First-principles data

Within BLYP, Cs2AsBr5 [I4mm, no. 107] (remark: doubtful) is found to have a hole mass (harmonic mean over directions) of 3.330 m_e.

BaMgTe2 (barium magnesium telluride) [R3m, no. 160] was studied in PBEsol, where its hole mass (harmonic mean over directions) equals 0.262 m_e, its shear modulus (Hill average) equals 19.50 GPa, its Young's modulus (Hill average) equals 50.09 GPa, its elastic constant C11 equals 57.59 GPa and its elastic constant C12 equals 29.05 GPa.

Within mBEEF, BaH2CdO2Cl2 [P3m1] is found to have a hole mass (harmonic mean over directions) of 3.275 m_e.

Within MGGAC, TlPbGaCl6 (thallium lead gallium chloride) [P3, no. 143] is found to have a hole mass (harmonic mean over directions) of 2.714 m_e.

SrCrF6 (strontium chromium fluoride) [P312, no. 149] was studied in HSE06, where its hole mass (harmonic mean over directions) equals 5.619 m_e and its largest spin moment on one atom equals 1.734 μB.

BaRaSe2 (barium radium selenide) [P4/mmm, no. 123] (1/1 SL) was studied in PBEsol (remark: doubtful), where its hole mass (harmonic mean over directions) equals 0.449 m_e.

K3NaTe4O10 [Pm] was studied in r2SCAN+D3(BJ), where its hole mass (harmonic mean over directions) equals 2.723 m_e.

ordered Cd0.5Hg0.25Zn0.25S [R3m, no. 160] was studied in LDA, where its hole mass (harmonic mean over directions) equals 0.239 m_e.

AlB3N3P [Cm, no. 8] was studied in PBEsol (remark: doubtful), where its hole mass (harmonic mean over directions) equals 0.393 m_e.

intermetallic LiYPtSn [F-43m, no. 216] was studied in LDA, where its hole mass (harmonic mean over directions) equals 0.272 m_e.

Within r2SCAN, Ti2PtS4Se2 [C2/m, no. 12] is found to have a hole mass (harmonic mean over directions) of 0.433 m_e.

Within PBEsol, Rb2KCu3Cl6 (rubidium potassium copper chloride) [C2/m, no. 12] (remark: doubtful) is found to have a hole mass (harmonic mean over directions) of 3.712 m_e.

ordered Sn0.25Ge0.25Si0.5O2 [C2/m, no. 12] was studied in PBEsol, where its hole mass (harmonic mean over directions) equals 1.304 m_e, its shear modulus (Hill average) equals 146.2 GPa, its Young's modulus (Hill average) equals 367.3 GPa, its Poisson's ratio (Hill average) equals 0.256 and its longitudinal speed of sound in a polycrystal equals 8.918 km/s.

Within PBEsol, Na3Li5S4 [Pm] (remark: doubtful) is found to have a hole mass (harmonic mean over directions) of 1.107 m_e.

Within GAM, CaTeO4 [P2/c] is found to have a hole mass (harmonic mean over directions) of 3.182 m_e.

Within MS-PBEl, LuScCCl2 [P2/m, no. 10] is found to have a hole mass (harmonic mean over directions) of 0.862 m_e.